We ran RPBE on Ag2Al3C(0001) surface [P-3m1, #164] (slab: large) and found that its RPBE ΔE_ads(*O) is 1.91 eV.
We ran r²SCAN+D4 on Sb3AsTe2 [P-3m1, #164] and found that its weighted surface energy γ̄ (Wulff shape) is 0.30 J/m^2, its surface area fraction of the dominant form on the equilibrium crystal shape is 46 %, its flatness of the equilibrium crystal shape is 2.22, its elongation of the Wulff shape is 1, its Wadell sphericity of the Wulff polyhedron is 0.83 and its formation energy ΔEf for a 5 nm crystallite is 0.037 eV atom⁻¹.
When Bi6Cu5O12(001) surface [P-1, #2] is calculated with PBEsol, the ionization potential (IP) is 4.30 eV.
When Ba2Al2Si2O8Te [R-3, #148] is calculated with HSE06, the calculated VBM–CBM gap is 3.90 eV.